First-principles data

At the rev-vdW-DF2 level, bilayer GaS (parallel, AbbA BccB stacking) (P⊥ = 2 GPa, sites bottom → top, anions uppercase) (remark: not checked against measurements) shows a VBM energy with the top-side vacuum level set to zero of -6.012 eV and a CBM energy referenced to the top-surface vacuum level of -4.104 eV.

At the transition-state theory with Eckart tunneling on PW6B95-D3(BJ)//ωB97X-D3(BJ) level, the gas-phase abstraction Al(CH3)2Cl + O → Al(CH2)(CH3)Cl + OH (remark: in ωB97M-V at 300 °C it's limited by collisions, so only an upper bound; overstated, as the saddle lies below the reactants; the pair may be trapped as a complex) shows a log10 of the high-pressure-limit rate constant (cm³ molecule⁻¹ s⁻¹) at 100 °C of -9.2, a log10 of the high-pressure-limit rate constant (cm³ molecule⁻¹ s⁻¹) at 200 °C of -9.2, a log10 of the high-pressure-limit rate constant (cm³ molecule⁻¹ s⁻¹) at 300 °C of -9.1 and a log10 of the high-pressure-limit rate constant (cm³ molecule⁻¹ s⁻¹) at 400 °C of -9.1.

According to r²SCAN, (101) cleavage of tin dioxide (P4_2/mnm, #136) (rutile form, two oxygen-terminated surfaces, layer spacing at the cut 1.03 Å before cleavage) has a traction at a rigid opening displacement of 1.4 Å of 12.0 GPa, a traction at a rigid opening displacement of 1.9 Å of 5.59 GPa, a traction at a rigid opening displacement of 2.6 Å of 1.83 GPa and a traction at a rigid opening displacement of 3.6 Å of 0.39 GPa.

According to RPBE//rev-vdW-DF2, a layer of adsorbed NH3 on the Al/Cu-terminated (101) facet of θ-CuAl2 (slab cell with a surface area of 1.41 nm²) (remark: not checked against measurements) has a ΔE_ads per adsorbate (mean, 0.7 nm^-2, negative = exothermic) of -0.50 eV, a ΔE_ads per adsorbate (mean, 2.8 nm^-2, negative = exothermic) of -0.33 eV, a ΔE_ads per adsorbate (mean, 4.3 nm^-2, negative = exothermic) of -0.27 eV, a ΔE_ads per adsorbate (mean, 5.7 nm^-2, negative = exothermic) of -0.11 eV and a ΔE_ads per adsorbate (mean, 6.4 nm^-2, negative = exothermic) of -0.02 eV.

According to DFT-LDA, antipolar orthorhombic Pbca Hf0.5Zr0.5O2 with a magnesium cation fraction of 6.25% and a compensating oxygen-vacancy concentration of 3.12% of O sites (on a (001) polar-phase template at 0% epitaxial strain, in its own energetically favored orientation, one Hf15Zr15Mg2O62 quasirandom configuration) (remark: not checked against measurements) has a ΔE vs. polar Pca21 film of -12.5 meV per formula unit.

According to rev-vdW-DF2, the reaction TiCl4* → TiCl3* + Cl* on Si-terminated C54-TiSi2(111) precovered with 17.6 H per nm² (1.36 nm² cell) (remark: the layer has a lower arrangement that the search missed; the barrier may be too high, as the path starts above the reactants' lowest state; the surface itself rearranges; the search may have missed a lower arrangement of the layer; may include a further rebuilding of the surface) has a TS Ti···Cl distance (bond cleavage) of 3.16 Å, a magnitude of the imaginary vibrational wavenumber at the saddle point, slab kept rigid of 30 cm⁻¹, a total net Bader charge of the adsorbed species in the TS geometry of -0.52 e and a ZPVE correction to the forward barrier height of -0.01 eV.

According to HSE, a substitutional Au impurity at the Ti site in antiferrodistortive strontium titanate (q = -2, S = 1/2, approximately C1 symmetry) (remark: this charge is never the stable one; some of the distortion may be the host's own) has a net unpaired spin on all gold atoms combined of 0.56 electrons, a net unpaired spin on all oxygen atoms combined of 0.35 electrons, a net unpaired spin on all strontium atoms combined of -0.01 electrons and a net unpaired spin on all titanium atoms combined of 0.10 electrons.

According to RPBE on rescaled r²SCAN geometries, a free-standing 1.5 nm diameter [100] nanowire of Os2Al3 (I4/mmm) (40 atoms per repeat, as Al24Os16) (remark: functionals differ widely on its moments; its moments gain little, and may vanish with more k-points) has a density of states at the Fermi level of 0.574 states/(eV atom).